First-principles data

Formula, System, Method, Remark, Result
180° DW parallel to (10-10) in R3c LiNbO3, "the X wall, at -3% biaxial strain across the polar axis", r2SCAN+rVV10, not checked against measurements, "calculated band gap (of a single domain, on the supercell's k-mesh) 4.02 eV; calculated band gap (with the walls, on the supercell's k-mesh) 3.25 eV; valence-band edge shift with respect to the single domain 0.19 eV; CBM shift with respect to the single domain -0.58 eV"
monoclinic (P21/c) ZrO2 with Ge on 6.25% of the cation sites, "clamped to the polar phase's (001) plane at +1% biaxial strain, in its own lowest orientation, one quasi-random Zr30Ge2O64 cell", r2SCAN+rVV10, not checked against measurements, calculated band gap (counting any defect levels) 4.14 eV
rock-salt MgO with 4 Ca for Mg in 16 formula units, "one quasi-random cell, stress-free, space group P1", HSE06 on r2SCAN+rVV10 geometries, not checked against measurements, calculated band gap 6.02 eV
zinc blende AlN with Y on 8.33% of the cation sites, "stress-free, one quasi-random Al44Y4N48 cell", HSE06 on r2SCAN+rVV10 geometries, this method missed its lab check, calculated band gap (counting any defect levels) 4.22 eV
"silicon-doped zinc blende GaN, 12.5% of cation sites, with vacancy compensation on 4.17% of cation sites", "stress-free, one quasi-random Ga40Si6N48 cell", HSE06 on r2SCAN+rVV10 geometries, this method missed its lab check, calculated band gap (counting any defect levels) 2.50 eV
wurtzite-phase ZnO, "(0001) film at +3% biaxial strain, lowest unconstrained path found for polarization reversal in 48 formula units", HSE06 on r2SCAN+rVV10 geometries, -, calculated band gap (at the transition state) 2.60 eV
wurtzite AlN with La on 16.7% of the cation sites, "(0001) film at -3% biaxial strain, one quasi-random Al40La8N48 cell, uniform polarization reversal through the layered hexagonal structure", HSE06 on r2SCAN+rVV10 geometries, -, calculated band gap (at the transition state) 2.22 eV
zinc blende AlN with Zn on 8.33% of the cation sites and O on 8.33% of the anion sites, "stress-free, one quasi-random Al44Zn4N44O4 cell", r2SCAN+rVV10, the same calculation in HSE06 missed its lab check, calculated band gap (counting any defect levels) 3.71 eV
"P42/nmc-phase HfO2 whose cation sites are 6.25% Y and whose O sites are 1.56% vacant, the vacancies compensating the dopant", "clamped to the polar phase's (111) plane at +3% biaxial strain, in its own lowest orientation, one quasi-random Hf30Y2O63 cell", HSE06 on r2SCAN+rVV10 geometries, "not checked against measurements; the tetragonal cell is distorted, and is tetragonal only on average", calculated band gap (counting any defect levels) 5.89 eV
"GaN (wurtzite), Zn content 25% and Nb content 12.5% of cation sites", "stress-free, one quasi-random Ga30Zn12Nb6N48 cell, lowest unconstrained path found for polarization reversal in 48 formula units", HSE06 on r2SCAN+rVV10 geometries, -, calculated band gap (at the transition state) 2.11 eV
"monoclinic (P21/c) ZrO2 with Ga on 6.25% of the cation sites, Sc on 6.25% of the cation sites and compensating vacancies on 3.12% of the O sites", "stress-free, one quasi-random Zr28Ga2Sc2O62 cell", r2SCAN+rVV10, not checked against measurements, calculated band gap (counting any defect levels) 3.97 eV
polar Pca2₁ phase of ZrO2 with 6.25 cat.% Er and compensating vacancies on 1.56% of O sites, "(111) film at 0% biaxial strain, one quasi-random Zr30Er2O63 cell", LDA, not checked against measurements; 4f levels left out, calculated band gap (counting any defect levels) 3.31 eV
rutile TiO2 with 1 Zn for Ti and 1 O vacancy in 12 formula units, "lowest arrangement found, stress-free, space group Pm", HSE06 on r2SCAN+rVV10 geometries, not checked against measurements, calculated band gap 3.61 eV
"monoclinic HfO2 (P21/c) alloyed with Al and Nb at 3.12% and 3.12% of the metal sites, respectively", "stress-free, one quasi-random Hf30AlNbO64 cell", r2SCAN, not checked against measurements, calculated band gap (counting any defect levels) 3.41 eV
180° DW on (31-40) in wurtzite-type AlN, "an IDB* with a kink every 3½ cells, whose step moves those kinks", HSE06 on r2SCAN+rVV10 geometries, not checked against measurements; small changes of the gap are unreliable, "calculated band gap (of a single domain, on the supercell's k-mesh) 5.63 eV; calculated band gap (with the walls, on the supercell's k-mesh) 5.51 eV; valence-band edge shift with respect to the single domain 0.10 eV; CBM shift with respect to the single domain -0.02 eV"
"wurtzite AlN doped with Sc (50% of all cation sites), with the dopants restricted to alternating c-planes", "stress-free, Al24Sc24N48 cell, uniform polarization reversal through the layered hexagonal structure", HSE06 on r2SCAN+rVV10 geometries, -, calculated band gap (at the transition state) 3.16 eV
"Sb-doped m-Hf0.5Zr0.5O2 (P21/c), 6.25 cat% Sb, with 1.56% compensating O vacancies", "stress-free, one quasi-random Hf15Zr15Sb2O63 cell", HSE06 on r2SCAN+rVV10 geometries, not checked against measurements, calculated band gap (counting any defect levels) 3.06 eV
w-AlN:B with B at 4.17% of cation sites, "(0001) film at +1% biaxial strain, one quasi-random Al46B2N48 cell", LDA, the same calculation in HSE06 missed its lab check, calculated band gap (counting any defect levels) 4.24 eV
"monoclinic Hf0.5Zr0.5O2 of space group P21/c doped with Gd (12.5% of cation sites) and Ti (6.25% of cation sites), compensated by vacancies on 3.12% of O sites", "stress-free, one quasi-random Hf13Zr13Gd4Ti2O62 cell", HSE06 on r2SCAN+rVV10 geometries, not checked against measurements; 4f levels left out, calculated band gap (counting any defect levels) 4.58 eV
antipolar orthorhombic (Pbca) HfO2 with Mg on 3.12% of the cation sites and compensating vacancies on 1.56% of the O sites, "clamped to the polar phase's (111) plane at +3% biaxial strain, in its own lowest orientation, one quasi-random Hf31MgO63 cell", r2SCAN, not checked against measurements, calculated band gap (counting any defect levels) 4.61 eV
"Ni-doped m-ZrO2 (P21/c), 9.38 cat% Ni, with 4.69% compensating O vacancies", "stress-free, one quasi-random Zr29Ni3O61 cell", PBEsol, not checked against measurements, calculated band gap (counting any defect levels) 0.50 eV
AbbA CbA structure of the antiparallel (AP) bilayer with HfSe2 above GaSe, "sites lettered from the bottom, anions in capitals, strained to a common lattice", HSE06 on r2SCAN+rVV10 geometries, not checked against measurements, calculated band gap 1.28 eV
polar Pca2₁ phase of ZrO2 with 3.12 cat.% Ca and compensating vacancies on 1.56% of O sites, "(001) film at +3% biaxial strain, one quasi-random Zr31CaO63 cell, lowest unconstrained path found for polarization reversal in 32 formula units", HSE06 on r2SCAN+rVV10 geometries, -, calculated band gap (at the transition state) 5.04 eV
rutile-phase TiO2 containing 2 Al in place of Ti and 1 vacant O site per 8 formula units, "lowest arrangement found, (110) film at -1% biaxial strain, space group Cm", DD-PBE0 on r2SCAN+rVV10 geometries, not checked against measurements, calculated band gap 3.81 eV
"HfO2 + 6.25 at.% Si (cation basis), orthorhombic Pbca, antipolar", "stress-free, one quasi-random Hf30Si2O64 cell", HSE06 on r2SCAN+rVV10 geometries, not checked against measurements, calculated band gap (counting any defect levels) 5.55 eV
"TiO2 in the rutile structure with Ti partially replaced by In and Ta (1 and 1, respectively, in 8 formula units)", "lowest arrangement found, stress-free, space group P1", DD-PBE0 on r2SCAN+rVV10 geometries, not checked against measurements; functionals give different space groups, calculated band gap 3.34 eV
MoS2/WS2/MoS2 trilayer with AbA BcB AbA stacking (bottom to top), "sites lettered from the bottom, anions in capitals, strained to a common lattice", LDA, not checked against measurements, calculated band gap 0.96 eV
"TiO2 (anatase, 8 f.u.) with 2 of the Ti sites occupied by Dy and 1 of the O sites vacant", "lowest arrangement found, stress-free, space group P1", DD-PBE0 on r2SCAN+rVV10 geometries, not checked against measurements; the anatase cell is probably only metastable; the anatase cell is partly reconstructed; 4f levels left out, calculated band gap 4.64 eV
rutile-type TiO2–SnO2 superlattice with (001) interfaces, "7 and 1 cation planes in turn, stress-free, space group Pmna", DD-PBE0 on r2SCAN+rVV10 geometries, not checked against measurements, calculated band gap 3.18 eV
rock-salt MgO, "(001) film clamped to the lattice of NbN, space group I4/mmm", DD-PBE0 on r2SCAN+rVV10 geometries, not checked against measurements, calculated band gap 7.10 eV
SrTiO3 crystallized in a perovskite lattice, "(001) film at 0% biaxial strain, space group Cc", HSE06 on r2SCAN+rVV10 geometries, not checked against measurements; its symmetry isn't settled, calculated band gap 3.51 eV
tetragonal (P42/nmc) ZrO2 with Zn on 3.12% of the cation sites and compensating vacancies on 1.56% of the O sites, "stress-free, one quasi-random Zr31ZnO63 cell", HSE06, not checked against measurements, calculated band gap (counting any defect levels) 5.60 eV